First-principles data

According to LDA on r2SCAN+rVV10 geometries, a shorted capacitor of polar (Pca21) Hf0.5Zr0.5O2 (001) between Ti-ended TiN(111) electrodes (8 cation planes thick, ordered alloy, rock-salt TiN strained to fit the film, abrupt single-domain model, polarization counted from cubic fluorite, with Sc in place of all the outermost cations and 1/2 O removed for each outermost cation at its top interface, polarized toward the top interface) (remark: not checked against measurements; a band edge may be pinned at the Fermi level; the film became distorted at an interface) has an internal electric field along the film normal (positive along the polarization) of -2.1 MV/cm. According to r2SCAN+rVV10, a shorted capacitor of polar (Pca21) Hf0.5Zr0.5O2 (001) between TaN(110) electrodes (8 cation planes thick, ordered alloy, rock-salt TaN strained to fit the film, abrupt single-domain model, polarization counted from cubic fluorite) (remark: not checked against measurements) has an internal electric field along the film normal (positive along the polarization) of -4.5 MV/cm.